Calculated properties

third intermediate in breaking the Si-N bond of the silicon nitride model cluster Si(NH₂)₂F-NHSiH₃ with HF₂⁻ ions in water, 6 further explicit waters, etchant at 1 mol/L, associative path; at this point: adduct / B3LYP-D4/C-PCM / Si-O distance (new bond): 1.731 Å / angle between the new bond and the bond to the leaving group: 91 degrees
Co grain-boundary diffusion in the (10-11)[1-210] symmetric tilt GB of HCP Ru / DFT (PBEsol) (remark: the same calculation in r2SCAN missed its lab check) / migration barrier of the pair of substitutional Co and a vacancy on Ru sites (along [1-210]): 2.09 eV / migration barrier of the pair of substitutional Co and a vacancy on Ru sites (along [10-1-2]): 2.69 eV / migration barrier of the Co interstitial or interstitialcy (along [1-210]): 0.74 eV / migration barrier of the Co interstitial or interstitialcy (along [10-1-2]): 2.22 eV
single-layer MoS₂, one impact of a neutral 25 eV F atom, incident along the normal, aimed at a point 0.1 Å from the highest Mo atom, on a line that passes 1.77 Å from S at the top and 1.80 Å from S at the top, slab at 0 K, at the moment of the greatest force on the projectile / r²SCAN molecular dynamics (remark: one trajectory, not a mean) / force on the projectile: 65.8 eV/Å / distance from the projectile to the nearest Mo atom: 1.29 Å / depth of the projectile (below the host's highest atom, negative above it): 0.32 Å / kinetic energy of the projectile: 1.25 eV
bare Rh(111) surface, ordered monolayer of the carboxylic acid C7H6O2 (R-COOH → RCOO* + ½ H2, R = phenyl), packing density 4.6 molecules/nm², 2 per supercell / optB88-vdW on rev-vdW-DF2 geometries (remark: this kind of calculation missed its lab check; such changes were mostly too negative; noisy by about 0.05 eV) / change in work function on coating: -1.82 eV
non-polar orthorhombic (Pbcn) Hf0.5Zr0.5O2 with N on 1.56% of the anion sites and F on 1.56% of the anion sites, cell and ions relaxed to zero stress, single Hf₁₆Zr₁₆O₆₂NF SQS cell / r²SCAN+rVV10 (remark: not checked against measurements) / shortest edge of the pseudocubic cell: 4.962 Å / middle edge of the pseudocubic cell: 5.205 Å / longest edge of the pseudocubic cell: 5.681 Å
amorphous indium gallium oxide with an atomic In:Ga ratio of 2:1, Ga atom (with a share of the trapped electrons; neighbours O at 1.90, 2.00 and 2.06 Å; H at 1.79 Å; nearest metal In at 2.75 Å; 1.5 Å from the defect) at an O vacancy holding one H (charge -1; as H on metal; the missing O was bonded to 2 In and 1 Ga; nearest metals Ga at 1.5 Å, In at 2.0 Å, In at 2.6 Å, In at 3.2 Å and Ga at 3.2 Å) / DFT (r2SCAN) (remark: a learned potential made the glass; it may ionize in a larger cell; metals trap two of the electrons, and in HSE06 such forms are almost never as stable as charge +1) / gain of s electrons in the atom's sphere (relative to the same atom without the defect): 0.07
reaction Si(CH3)(OC(CH3)(CHC(CH3)(O)))* → acac* + SiCH3* on Pt(111), acac: acetylacetonate / r²SCAN+rVV10//rev-vdW-DF2 (remark: not checked against measurements) / reaction energy (each species adsorbed separately): 0.60 eV
hafnium zirconium oxide (HfZrO₄) [Pc, no. 7], F_O–La_Zr pair, polar orthorhombic phase, Hf and Zr in alternate (001) planes, charge +1, spin 1/2, on the O site with 2 Hf and 1 Zr at a mean 2.11 Å, about C1 symmetry, nucleus: Zr with 7 O at 2.02 to 2.29 Å, 2.12 Å from the atom with the most spin / hybrid DFT (HSE06) (remark: a lower, rearranged state exists; the isotropic part is numerically unsure by about 3 MHz; the isotropic part lacks core polarization) / principal ⁹¹Zr hyperfine value (smallest in size): 14.1 MHz / principal ⁹¹Zr hyperfine value (middle in size): 16.0 MHz / principal ⁹¹Zr hyperfine value (largest in size): 17.1 MHz